DFT results

r2SCAN+D3(BJ) predicts that W₂HfMoSe₈ [P1] has an excess enthalpy over a mechanical mixture of Cm WMoSe₄ and Cm WHfSe₄ of 31.34 meV per atom.